Calculations on the GaRu2V2 (0 1 0) surface (space group Cmcm, orthorhombic) (10.6 Å thick) with HISS yield a work function of 5.15 eV. Calculations on the CuIrMg4 (1 0 1) surface (space group P4/mmm, tetragonal) (9.1 Å thick) with vdW-DF yield a work function of 2.66 eV. Calculations on the PtTa5 (0 1 0) surface (space group Cmmm, orthorhombic) (20.2 Å thick) with r²SCAN+D3(BJ)-ATM yield a work function of 4.67 eV. Calculations on a film, in (100) orientation, of B2Ti2W (about 9 Å thick, orientation given in the ordered crystal's axes, with scandium in place of the outermost titanium) with HSE06 yield a work function of 3.47 eV.